Computed values

Task: estimate the GGA-PBEsol result for Li4H4SeSO10 (P1) (+1% uniaxial strain along [100]).
Answer: calculated smallest direct gap 4.282 eV

Q: What does GW (G0W0@PBE) give for zinc-blende GaN (under biaxial strain of +2.4% in the (001) plane, other dimensions fixed)?
A: The calculated smallest direct gap is 2.440 eV.
Experimentally, unstrained GaN (zincblende, F-43m) has a band gap of 3.3 eV (low temperature).

Task: estimate the GGA-PBEsol result for wadsleyite (Mg2O4Si) (+1% axial strain along [001] at fixed cross-section).
Answer: calculated smallest direct gap 4.552 eV
Experimentally, unstrained Mg2O4Si (forsterite, Pnma) has a band gap of 8.4 eV (single crystal).

Task: estimate the DFT-LDA result for Al2ScInN4 (aluminum scandium indium nitride) (No. 10) (+1.6% uniaxial deformation along [001]).
Answer: calculated smallest direct gap 1.818 eV